optB88-vdW//rev-vdW-DF2 gives the elementary step SiH3CH3* → SiH2CH3* + H* on the Si-terminated (110) surface of Mo3Si at a preadsorbed Si coverage of 17.7 nm⁻² (supercell area of 1.35 nm²) (remark: not checked against measurements; the surface itself rearranges; the layer rearranges into a lower form than its reference; the search may have missed a lower arrangement of the layer) a reaction energy (each species adsorbed separately) of -0.52 eV.
PBEsol on HSE06 geometries gives a Cr-for-Sn substitution in rutile tin(IV) oxide (charge +1, spin 1/2, about D2h symmetry, nucleus: Sn with 6 O at 2.05 to 2.14 Å, 3.72 Å from the atom with the most spin, mean of 4 alike) (remark: the ground state is unsure) a net spin on the atom (in its Voronoi cell) of 0.002 electrons.
r2SCAN ΔSCF on r2SCAN+rVV10 geometries predicts that an N atom (in C4H13N2Si; bonded to 2 C and Si, and to Hf of the surface) of reacted SiH(NMe2)3 (split into C4H13N2Si (on Hf and O) and C2H6N (on Hf)) on pristine (001) facet of m-HfO2 (adsorbed at an areal density of 0.95/nm²) (remark: its lab check passed, but had no case like this; the surface is metastable, as it has a lower form; other products may be lower) has a core-level N 1s binding energy (from the vacuum level of the adsorbate-free surface, calibrated to one measured line) of 404.46 eV.
optB88-vdW//rev-vdW-DF2 predicts that adsorbed CNH on the Al/Cu-terminated (001) facet of the η2 phase of CuAl (lattice parameters a > c > b) (remark: the same calculation in rev-vdW-DF2 missed its lab check) has a formation energy (against CH4(g), NH3(g) and H2(g)) of 2.13 eV.
PBEsol on HSE06 geometries gives a Hf-for-Ga substitution in zinc-blende gallium monophosphide (space group No. 216) (charge -1, spin 1, about C3v symmetry, nucleus: P with 3 Ga at 2.34 Å and 1 Hf at 2.49 Å, 2.49 Å from the atom with the most spin) (remark: the isotropic part lacks core polarization; in a test radical the isotropic part was over 25% off the all-electron value) an isotropic ³¹P hyperfine coupling a of -24.8 MHz and an axial ³¹P hyperfine coupling b (A∥ = a + 2b) of -0.62 MHz.
r2SCAN+rVV10 predicts that a gain peak (mostly the O-H stretch of OH bonded to Si) in the infrared difference spectrum (after less before, reacting groups only, field normal to the surface, 20 cm-1 line width) of the step Sn-O-H* + HfCl4 → Sn-O-HfCl3* + HCl (earlier: SnCl4 binds at O-H and loses Cl as HCl, then H2O replaces the grafted group's Cl with OH, releasing HCl (three times)) on SiO2(101) (α-cristobalite, 4.9 single silanols/nm²) (1.6 nm² surface cell) (remark: not checked against measurements; the product may have lower forms) has an infrared intensity gained (per cell, as that of one line of the same height) of 1.0 km/mol.
r2SCAN+rVV10 predicts that the etch step (*Si)2(*SiH)SiF + HF(g) + H2O(g) → (*Si)(*SiH)SiF2 + *SiH + H2O(g) (HF breaking the Si-Si back bond, with H2O as the proton's relay; doped with P; P in place of a subsurface Si, two bonds from the site) on (2×1) Si(100) with one hydrogen atom chemisorbed on each atom of the surface dimers (cell area 1.18 nm²) (remark: a state is metallic, and so sensitive to the k-mesh) has a zero-point correction to the activation barrier (from the adsorbed state) of -0.15 eV, a zero-point correction to the transition-state energy (relative to the separated reactants) of 0.02 eV and a zero-point correction to the co-adsorption energy of both molecules before reaction of 0.17 eV.
r2SCAN+rVV10 gives an isolated Ir adatom at the B-type step (triangular microfacet) on Os(0001) (remark: this method missed its lab check on barriers) a hopping barrier on the upper terrace of 0.709 eV, a hopping barrier along the step's foot of 0.861 eV, a barrier for descending the step by a hop, from its upper edge of 0.235 eV and a Ehrlich-Schwoebel barrier by a hop (descent saddle less terrace saddle) of -0.408 eV.
HSE06+D3(BJ) predicts that interstitial H near the interface of h-BN on monolayer WSe2 (0.5 Å into the monolayer WSe2 from interface 2, bonded to 1 N at charge +1, bonded to 1 B at charge -1) (remark: one site in one model; a metastable level; includes a wider rearrangement of the stack; not converged with the cell's size; this method missed its lab check) has a transition level above valence band of h-BN (0/-1) of 2.48 eV and a transition level below conduction band of h-BN (0/-1) of 3.05 eV.
rev-vdW-DF2//r2SCAN+rVV10 gives the etch step (*N)2(*NH)Si(CH3) + HF(g) + H2O(g) → (*N)2SiF(CH3)···*NH2 + H2O(g) (HF adding across the Si-N back bond (to *NH), with H2O as the proton's relay) on β-Si3N4(0001) (NH2: 6.0 nm⁻², NH: 6.0 nm⁻²) (cell area 1.50 nm²) (remark: not checked against measurements; a proton is already shared or passed in the adsorbed state) a co-adsorption energy of both molecules before reaction (negative if bound) of -1.34 eV.
HISS gives a single oxygen vacancy near the interface between (100)-oriented orthorhombic HfO2 and the amorphous SiO2 beneath it (at a depth of 1.8 Å inside the orthorhombic HfO2, measured from interface 2, with 3 Hf nearest neighbours) (remark: one site in one model; not converged with the cell's size; the same calculation in HSE06 missed its lab check) an effective correlation energy U (charge +1) of 0.14 eV, an effective correlation energy U (charge 0) of 1.29 eV and an effective correlation energy U (charge -1) of -0.12 eV.
r2SCAN+rVV10 with PBEsol's Born charges and ε∞ gives Ruddlesden-Popper Sr4Ti3O10 with 2 Ba for Sr in 2 formula units (lowest arrangement found, stress-free, space group Cm, the ideal Ruddlesden-Popper cell's axes a ≤ b, single domain at 0 K and fixed strain) (remark: this method missed its lab check; a very soft mode makes the permittivity uncertain along one axis; functionals disagree over twofold along one direction; functionals disagree on whether it's polar; the cell is polar, so this may be a frozen ferroelectric's response) a lowest principal static permittivity of 42.4, a middle principal static permittivity of 710 and a highest principal static permittivity of 900.
HSE06-D3(BJ)//r2SCAN+rVV10 gives the etch step COF2(g) → COF (on 1 Al and 1 N) + F (on 1 Al), with the surface's Al-N formed, and Al-N parted (COF2 breaking its C-F bond) on bare (10-10)-oriented AlN substrate (cell area 0.93 nm²) (remark: crowded by its periodic images) a computed gap of the thin slab with its surface states (before the step) of 3.89 eV, a highest occupied level of the slab (before the step, relative to vacuum) of -6.34 eV, a lowest unoccupied level of the slab (before the step, relative to vacuum) of -2.45 eV and a computed gap of the thin slab with its surface states (with the products adsorbed) of 3.98 eV.
r2SCAN+rVV10 gives one O atom on free-standing monolayer h-BN with a Stone-Wales defect (the relaxed defect's two sides differ, and one is called the upper, at the transition state for passing through) (remark: bonds of the sheet break open; the atom heals the defect) a height above the sheet's mid-plane of 0.09 Å, a Bader charge of O of -1.62 e, a magnetic moment in the PAW sphere of O of 0.00 μB, a shortest distance from the guest O to the sheet's B of 1.31 Å, a largest displacement of an atom of the sheet of 1.00 Å and a deformation energy of the sheet of 3.45 eV.
PBEsol ΔSCF on r2SCAN geometries gives a Ti-for-In substitution next to a Zn-for-In substitution in bixbyite diindium trioxide (charge 0, on the In site with 6 O at 2.18 Å and the In site with 6 O at 2.13 to 2.23 Å, atom: Ti with 6 O at 1.86 to 2.14 Å, part of the defect) (remark: such values missed their lab check, which had only other elements) a core-level Ti 2p binding-energy shift (relative to Ti on In's site at charge +1) of -0.44 eV.
TASK predicts that C replacing O, plus added H, near the interface of an amorphous HfO2 layer on amorphous InGaZnO4 (at a depth of 1.0 Å in amorphous InGaZnO4 from interface 2) (remark: one site in one model; a metastable level in HSE06; the glass itself may hold the carrier; the same calculation in HSE06 missed its lab check) has a transition level above valence band of amorphous InGaZnO4 (+2/+1) of 1.65 eV and a transition level above valence band of amorphous InGaZnO4 (0/-1) of 1.52 eV.